With LDA, we obtain for tetragonal Co6PtPd [P4/mmm, No. 123] a magnetic moment of 1.39 μB per atom.